Computed values

We ran r²SCAN on V₃CrB₄ (Pmm2) and found that its worst-axis ρ_0λ is 16.1 ×10⁻¹⁶ Ω m².